DFT results

Q: What does DFT (PBEsol) give for diffusion of Ru along the coincidence interface between Ir(111) and Ti-terminated TiN(111) (surface cell ratio 16:13, misorientation 13.9°, ε1 = 0.8% and ε2 = 0.8% in TiN) (remark: the same calculation in r2SCAN missed its lab check; an idealized interface; metastable, as the host can rebuild around the defect)?
A: The activation energy for migration of the Ru–vacancy pair on Ir sites along [-101] is 2.93 eV and the activation energy for migration of the Ru–vacancy pair on Ir sites along [1-21] is 2.93 eV.